DFT results

| Compound | System | Theory | Remark | Initial-state ΔBE(In 1s) vs. the In mean in the defect-free film [eV] | ΔEB(In 1s, initial state) with respect to the same site in the defect-free cell [eV] |
|---|---|---|---|---|---|
| amorphous oxide with a metal composition of In:Ga:Zn = 1:1:2 | In atom (bonded to 5 O and 1 H; to 6 O without the defect; 2.37 Å from the defect) at an O vacancy holding two H (charge +2; as one H on metal and a hydroxyl; the missing O was bonded to 2 In and 2 Zn; nearest metals Zn at 1.9 Å, In at 2.2 Å, In at 2.5 Å, Zn at 2.6 Å and Ga at 3.3 Å) | r2SCAN meta-GGA | not checked against measurements; a learned potential made the glass; without the cell's charged background, about 0.2 eV higher per unit of positive charge; with the core hole its sign may differ | 0.44 | 0.34 |
| amorphous In-Ga-Zn oxide (In:Ga:Zn = 2:3:1) | In atom (bonded to 6 O; 3.33 Å from the defect) at interstitial H (charge -1; as H on metal; nearest metals Ga at 1.6 Å, In at 1.9 Å, Ga at 2.9 Å, In at 3.3 Å and Ga at 3.4 Å) | r2SCAN meta-GGA | not checked against measurements; a learned potential made the glass; usually not the lowest form at this charge; includes a lasting rearrangement of the glass; without the cell's charged background, about 0.2 eV higher per unit of positive charge; with the core hole its sign may differ | -0.48 | 0.05 |
| amorphous In-Ga-Zn oxide (In:Ga:Zn = 10:1:1) | In atom (bonded to 4 O; to 5 O without the defect; 2.51 Å from the defect) at an O vacancy holding two H (charge +2; as one H on metal and a hydroxyl; the missing O was bonded to 3 In and 1 Ga; nearest metals Ga at 1.8 Å, In at 2.2 Å, In at 2.5 Å, In at 2.8 Å and In at 3.6 Å) | r2SCAN meta-GGA | not checked against measurements; a learned potential made the glass; includes a lasting rearrangement of the glass; without the cell's charged background, about 0.2 eV higher per unit of positive charge; with the core hole its sign may differ | 0.42 | 0.20 |
| amorphous InGaZnO4 | In atom (neighbours O at 2.08, 2.10, 2.12, 2.18 and 2.23 Å; nearest metal Ga at 2.98 Å; 2.53 Å from the defect) at an O vacancy (charge +2; the missing O was bonded to 1 In, 1 Ga and 2 Zn; nearest metals Zn at 1.9 Å, Ga at 2.0 Å, Zn at 2.4 Å, In at 2.5 Å and Ga at 3.2 Å) | r2SCAN meta-GGA | not checked against measurements; a learned potential made the glass; without the cell's charged background, about 0.2 eV higher per unit of positive charge; with the core hole its sign may differ | 0.15 | 0.30 |
| amorphous In-Ga-Zn oxide (In:Ga:Zn = 4:1:1) | In atom (with a share of the trapped electrons; neighbours O at 2.12, 2.32, 2.41, 2.41, 2.53 and 2.64 Å; nearest metal In at 2.87 Å; 2.83 Å from the defect) at interstitial H (charge -1; as a hydroxyl; nearest metals In at 2.5 Å, In at 2.5 Å, Zn at 2.5 Å, In at 2.8 Å and In at 3.0 Å) | r2SCAN meta-GGA | not checked against measurements; a learned potential made the glass; metals trap two of the electrons, and in HSE06 such forms are almost never as stable as charge +1; includes a lasting rearrangement of the glass; without the cell's charged background, about 0.2 eV higher per unit of positive charge; with the core hole its sign may differ | 0.71 | 0.69 |
| amorphous oxide with a metal composition of In:Ga:Zn = 2:1:1 | In atom (bonded to 5 O; 3.53 Å from the defect) at an O vacancy (charge +2; the missing O was bonded to 3 In and 1 Zn; nearest metals In at 2.2 Å, In at 2.4 Å, In at 2.4 Å, Zn at 2.9 Å and Ga at 3.5 Å) | r2SCAN meta-GGA | not checked against measurements; a learned potential made the glass; includes a lasting rearrangement of the glass; without the cell's charged background, about 0.2 eV higher per unit of positive charge; with the core hole its sign may differ | 0.25 | 0.03 |
| a-In-Ga-O (cation ratio In:Ga = 2:1) | In atom (bonded to 6 O; 2.77 Å from the defect) at interstitial H (charge -1; as a hydroxyl; nearest metals Ga at 2.3 Å, Ga at 2.4 Å, In at 2.6 Å, In at 2.8 Å and Ga at 3.0 Å) | r2SCAN meta-GGA | not checked against measurements; a learned potential made the glass; it may ionize in a larger cell; metals trap two of the electrons, and in HSE06 such forms are almost never as stable as charge +1; includes a lasting rearrangement of the glass; without the cell's charged background, about 0.2 eV higher per unit of positive charge; with the core hole its sign may differ | -0.01 | 0.23 |
| amorphous oxide with a metal composition of In:Ga:Zn = 5:1:6 | In atom (bonded to 5 O; 2.89 Å from the defect) at an O vacancy (charge 0; the missing O was bonded to 3 In and 1 Zn; nearest metals Zn at 1.6 Å, In at 2.1 Å, In at 2.3 Å, In at 2.8 Å and In at 2.9 Å) | r2SCAN meta-GGA | not checked against measurements; a learned potential made the glass; with the core hole its sign may differ | 0.00 | -0.06 |
| a-In-Zn-O (cation ratio In:Zn = 5:1) | In atom (bonded to 5 O; 3.97 Å from the defect) (the lower in shift of 2 such) at an O vacancy holding one H (charge +1; as H on metal; the missing O was bonded to 3 In and 1 Zn; nearest metals In at 1.8 Å, In at 2.0 Å, Zn at 2.2 Å, In at 2.4 Å and In at 3.4 Å) | r2SCAN meta-GGA | not checked against measurements; a learned potential made the glass; includes a lasting rearrangement of the glass; without the cell's charged background, about 0.2 eV higher per unit of positive charge; with the core hole its sign may differ | -0.22 | 0.16 |
| a-In-Ga-O (cation ratio In:Ga = 1:1) | In atom (with a share of the trapped electrons; neighbours O at 2.07, 2.17, 2.48 and 2.62 Å; nearest metal In at 2.73 Å; 2.67 Å from the defect) at interstitial H (charge -1; as a hydroxyl; nearest metals Ga at 2.4 Å, Ga at 2.6 Å, Ga at 2.6 Å, In at 2.7 Å and In at 3.4 Å) | r2SCAN meta-GGA | not checked against measurements; a learned potential made the glass; metals trap two of the electrons, and in HSE06 such forms are almost never as stable as charge +1; without the cell's charged background, about 0.2 eV higher per unit of positive charge; with the core hole its sign may differ | 0.33 | 0.33 |
| a-In-Zn-O (cation ratio In:Zn = 2:1) | In atom (bonded to 5 O; 2.57 Å from the defect) at interstitial H (charge +1; as a hydroxyl; nearest metals In at 2.5 Å, In at 2.6 Å, Zn at 2.7 Å, In at 2.8 Å and Zn at 2.9 Å) | r2SCAN meta-GGA | not checked against measurements; a learned potential made the glass; without the cell's charged background, about 0.2 eV higher per unit of positive charge; with the core hole its sign may differ | -0.03 | 0.04 |
| amorphous In2O3 | In atom (bonded to 6 O; 2.59 Å from the defect) at an O vacancy (charge +2; the missing O was bonded to 3 In; nearest metals In at 2.3 Å, In at 2.3 Å, In at 2.6 Å, In at 3.0 Å and In at 3.5 Å) | r2SCAN meta-GGA | not checked against measurements; a learned potential made the glass; includes a lasting rearrangement of the glass; without the cell's charged background, about 0.2 eV higher per unit of positive charge; with the core hole its sign may differ | -0.12 | 0.27 |
| a-In-Ga-O (cation ratio In:Ga = 3:1) | In atom (bonded to 6 O; 3.50 Å from the defect) at an O vacancy holding two H (charge +2; as one H on metal and a hydroxyl; the missing O was bonded to 2 In and 2 Ga; nearest metals Ga at 1.8 Å, In at 2.4 Å, Ga at 2.4 Å, In at 2.4 Å and Ga at 3.4 Å) | r2SCAN meta-GGA | not checked against measurements; a learned potential made the glass; without the cell's charged background, about 0.2 eV higher per unit of positive charge; with the core hole its sign may differ | -0.44 | -0.05 |
| a-In-Zn-O (cation ratio In:Zn = 1:1) | In atom (with a share of the trapped electrons; neighbours O at 2.13, 2.17, 2.19 and 2.45 Å; nearest metal Zn at 2.73 Å; 1.84 Å from the defect) at an O vacancy (charge 0; the missing O was bonded to 2 In and 2 Zn; nearest metals Zn at 1.7 Å, In at 1.8 Å, In at 2.1 Å, Zn at 2.3 Å and Zn at 3.0 Å) | r2SCAN meta-GGA | not checked against measurements; a learned potential made the glass; with the core hole its sign may differ | 0.20 | 0.44 |
| amorphous oxide with a metal composition of In:Ga:Zn = 3:1:1 | In atom (bonded to 5 O; 3.86 Å from the defect) at an O vacancy holding two H (charge 0; as two H on metals; the missing O was bonded to 2 In and 1 Ga; nearest metals In at 1.8 Å, Ga at 2.0 Å, In at 2.9 Å, Zn at 3.1 Å and In at 3.3 Å) | r2SCAN meta-GGA | not checked against measurements; a learned potential made the glass; includes a lasting rearrangement of the glass; with the core hole its sign may differ | 0.14 | -0.02 |
| a-In-Zn-O (cation ratio In:Zn = 1:5) | In atom (bonded to 5 O; to 4 O without the defect; 3.72 Å from the defect) at an O vacancy holding one H (charge -1; as H on metal; the missing O was bonded to 2 In and 2 Zn; nearest metals Zn at 1.8 Å, In at 2.3 Å, In at 2.4 Å, Zn at 2.7 Å and Zn at 3.6 Å) | r2SCAN meta-GGA | not checked against measurements; a learned potential made the glass; it may ionize in a larger cell; metals trap two of the electrons, and in HSE06 such forms are almost never as stable as charge +1; without the cell's charged background, about 0.2 eV higher per unit of positive charge; with the core hole its sign may differ | 0.52 | 0.01 |
| amorphous oxide with a metal composition of In:Ga:Zn = 5:1:3 | In atom (bonded to 5 O; 3.94 Å from the defect) at an O vacancy holding one H (charge -1; as H on metal; the missing O was bonded to 4 In; nearest metals In at 1.8 Å, In at 1.9 Å, In at 2.1 Å, In at 2.8 Å and Ga at 3.7 Å) | r2SCAN meta-GGA | not checked against measurements; a learned potential made the glass; it may ionize in a larger cell; metals trap two of the electrons, and in HSE06 such forms are almost never as stable as charge +1; without the cell's charged background, about 0.2 eV higher per unit of positive charge; with the core hole its sign may differ | 0.17 | 0.14 |
| amorphous oxide with a metal composition of In:Ga:Zn = 3:1:2 | In atom (bonded to 6 O; 3.85 Å from the defect) at an O vacancy with one H 3.6 Å away (charge -1; as H on metal; the missing O was bonded to 3 In and 1 Ga; the metals nearest to the vacant site are Zn at 1.5 Å, Ga at 1.6 Å, In at 2.5 Å, Zn at 2.8 Å and Zn at 3.5 Å) | r2SCAN meta-GGA | not checked against measurements; a learned potential made the glass; it may ionize in a larger cell; metals trap two of the electrons, and in HSE06 such forms are almost never as stable as charge +1; without the cell's charged background, about 0.2 eV higher per unit of positive charge; with the core hole its sign may differ | -0.41 | -0.12 |
| amorphous In-Ga-Zn oxide (In:Ga:Zn = 3:2:1) | In atom (bonded to 5 O; 3.61 Å from the defect) at an O vacancy holding one H (charge -1; as H on metal; the missing O was bonded to 1 In and 2 Ga; nearest metals Ga at 1.8 Å, In at 2.4 Å, Ga at 2.8 Å, In at 3.4 Å and Ga at 3.5 Å) | r2SCAN meta-GGA | not checked against measurements; a learned potential made the glass; it may ionize in a larger cell; metals trap two of the electrons, and in HSE06 such forms are almost never as stable as charge +1; without the cell's charged background, about 0.2 eV higher per unit of positive charge; with the core hole its sign may differ | -0.14 | -0.02 |
| amorphous oxide with a metal composition of In:Ga:Zn = 1:2:1 | In atom (with a share of the trapped electrons; neighbours O at 2.14, 2.22, 2.27, 2.42 and 2.45 Å; nearest metal Zn at 3.02 Å; 3.4 Å from the defect) at an O vacancy holding one H (charge -1; as H on metal; the missing O was bonded to 2 In, 1 Ga and 1 Zn; nearest metals Zn at 1.9 Å, In at 2.3 Å, In at 2.3 Å, Ga at 2.5 Å and In at 3.4 Å) | r2SCAN meta-GGA | not checked against measurements; a learned potential made the glass; it may ionize in a larger cell; metals trap two of the electrons, and in HSE06 such forms are almost never as stable as charge +1; without the cell's charged background, about 0.2 eV higher per unit of positive charge; with the core hole its sign may differ | -0.08 | -0.22 |